{"formula": "SrBaTe₂", "sg": "R-3m, no. 166", "case": "temperature: 300 K", "xc": "r2SCAN+rVV10", "frequency below which heat is carried in 100 nm grains (50%) [cm-1]": 60, "frequency below which heat is carried in 100 nm grains (90%) [cm-1]": 92}
{"formula": "LaPtSbO6", "sg": "P312", "case": "at 600 K", "xc": "DFT (r2SCAN)", "lattice thermal conductivity [W/(m K)]": 4.3, "isotopically pure lattice thermal conductivity [W/(m K)]": 4.3, "lattice thermal conductivity in 100 nm grains [W/(m K)]": 3.4, "lattice thermal diffusivity [mm²/s]": 1.6, "isochoric heat capacity [MJ/(m³ K)]": 2.74, "heat capacity weighted anharmonic linewidth percent of frequency": 1.9}